* low quartz (SiO₂), (C_O–Cuᵢ) defect complex, net spin moment: 1 μB for charge +2, 2 μB for charge +1: r2SCAN meta-GGA (remark: may be a broken-symmetry spin state; the spin is unsure; one vibration describes it poorly; such values missed their lab check) mean number of phonons emitted (Huang–Rhys factor) on relaxing in charge state +2 from the charge +1 geometry 39, effective harmonic phonon energy of the q = +2 potential energy curve in the +2/+1 configuration coordinate diagram 14 meV, mean number of phonons emitted (Huang–Rhys factor) on relaxing in charge state +1 from the charge +2 geometry 61, effective harmonic phonon energy of the q = +1 potential energy curve in the +2/+1 configuration coordinate diagram 12 meV, spectral width of the emission at T = 0 K (e⁻ capture, initial q = +2) 0.52 eV
* cubic GaAs, (S_As–v_As) defect complex, net spin moment: 0 μB for charge +2, 1 μB for charge +1: HISS (remark: one charge is never the lowest (negative U); the pair isn't bound at some charges; one vibration describes it poorly; such values missed their lab check) mean number of phonons emitted (Huang–Rhys factor) on relaxing in charge state +2 from the charge +1 geometry 59, effective harmonic phonon energy of the q = +2 potential energy curve in the +2/+1 configuration coordinate diagram 10 meV, mean number of phonons emitted (Huang–Rhys factor) on relaxing in charge state +1 from the charge +2 geometry 38, effective harmonic phonon energy of the q = +1 potential energy curve in the +2/+1 configuration coordinate diagram 16 meV, spectral width of the emission at T = 0 K (e⁻ capture, initial q = +2) 0.07 eV, free-to-bound emission linewidth at 0 K (hole capture in charge state +1) 0.13 eV
* β-Ga2O3 [C2/m], N on O's site next to a vacancy of Ga, on the Ga site with 4 O neighbours at a mean 1.84 Å and the O site with 3 Ga neighbours at a mean 1.87 Å, net spin 1 μB at charge +1 and 2 μB at charge 0, in a metastable form at charge +1: DD-r²SCAN (remark: it has rearranged away from the named sites; the same atoms are lower as another defect; one charge is never the lowest (negative U); one vibration describes it poorly; from an extrapolated curve; such values missed their lab check) mean number of phonons emitted (Huang–Rhys factor) on relaxing in charge state 0 from the charge +1 geometry 95
* β-Si₃N₄, (P_Si–Oᵢ) defect complex, N↑ − N↓ equivalent to 0 μB at q = +1 and 1 μB at q = 0, higher-lying local minimum at q = +1: DD-r²SCAN (remark: it has rearranged away from the named sites; a lower electronic state was found; the pair isn't bound at some charges; one vibration describes it poorly; such values missed their lab check) mean number of phonons emitted (Huang–Rhys factor) on relaxing in charge state +1 from the charge 0 geometry 18, effective harmonic phonon energy of the q = +1 potential energy curve in the +1/0 configuration coordinate diagram 84 meV, mean number of phonons emitted (Huang–Rhys factor) on relaxing in charge state 0 from the charge +1 geometry 100, effective harmonic phonon energy of the q = 0 potential energy curve in the +1/0 configuration coordinate diagram 41 meV, spectral width of the emission at T = 0 K (e⁻ capture, initial q = +1) 0.89 eV